{"formula": "tetragonal YInN2", "sg": "P4/mmm", "xc": "SevenNet-0 (machine-learned potential)", "heat of formation [eV atom⁻¹]": -0.78}
{"formula": "orthorhombic MgCd2S3", "sg": "Imm2", "xc": "DFT (PBEsol)", "heat of formation [eV atom⁻¹]": -0.88}
{"formula": "hexagonal MoRu3Si4", "sg": "P-6m2", "xc": "PET-OMat-S (machine-learned potential)", "heat of formation [eV atom⁻¹]": -0.44}
{"formula": "orthorhombic Ga2AlAs3", "sg": "Imm2", "xc": "rSCAN", "remark": "doubtful: it includes the strain energy of another functional's geometry", "heat of formation [eV atom⁻¹]": -0.52}
{"formula": "monoclinic ordered In0.5Ga0.5Sb", "sg": "Cm", "xc": "PET-OMat-S (machine-learned potential)", "heat of formation [eV atom⁻¹]": 0.02}
{"formula": "tetragonal Zr3GeO8", "sg": "I-42m", "xc": "DFT (r2SCAN)", "heat of formation [eV atom⁻¹]": -3.27}
{"formula": "MoSTe", "sg": "R3m", "xc": "PBE+D3(BJ)", "heat of formation [eV atom⁻¹]": -0.59}
{"formula": "trigonal Ti2Se2STe", "sg": "P3m1", "xc": "r2SCAN+rVV10", "remark": "doubtful: it includes the strain energy of another functional's geometry", "heat of formation [eV atom⁻¹]": -1.09}